Pb2GeSn [P3m1, no. 156]
functional: r²SCAN
remark: doubtful: it includes the strain energy of another functional's geometry
formation energy: 0.19 eV/atom

TiSiO4 [F222, no. 22]
functional: SevenNet-0+D3(BJ) (machine-learned potential)
formation energy: -2.91 eV/atom